crystal & symmetry & case & theory & result \\
\hline
TiMoGeC$_{3}$ & P3m1 & +1.6% biaxial strain in the (0001) plane, other dimensions held & PBEsol & lowest optical phonon at the zone centre (negative if imaginary) 61.45 cm⁻¹ \\
Ba$_{2}$SbBr & R-3m & - & GLLB-SC & calculated smallest direct gap 2.473 eV \\